hydroxylated α-Al2O3(0001), with 5.1 terminal OH and 5.1 bridging OH per nm², recoil ejection of Al(OH) from the surface, kick along the outward normal to the group Al(OH) as a whole, which has 3 Al-O bonds to the surface and whose Al lies 2.31 Å below the highest atom, 1.37 nm² cell at 0 K, one trajectory after a recoil of 14.98 eV; r2SCAN molecular dynamics; sum of the sphere-projected local magnetic moments on the Al(OH) at 6.62 fs 0.00 μ_B; sum of the sphere-projected local magnetic moments on the Al(OH) at 13.56 fs 0.00 μ_B; sum of the sphere-projected local magnetic moments on the Al(OH) at 23.37 fs 0.00 μ_B; sum of the sphere-projected local magnetic moments on the Al(OH) at 35.37 fs 0.37 μ_B; sum of the sphere-projected local magnetic moments on the Al(OH) at 54.87 fs 0.32 μ_B; sum of the sphere-projected local magnetic moments on the Al(OH) at 80.32 fs 0.14 μ_B